{"compound": "Ta2Nb3C5", "space_group": "C2/m", "method": "DFT-r2SCAN", "mean distance between the C site and its first-shell neighbors [Å]": 2.348}